Calculated properties

(10-10)-oriented SrAgCu$_2$Sb$_2$ surface in P-3m1, 11.4 Å film / HISS / density of states within about 0.2 eV of the Fermi level: 0.342 states/eV per atom
(110)-oriented TiCoAgAl surface in P4mm, 4.0 Å film / SOGGA / work function: 4.28 eV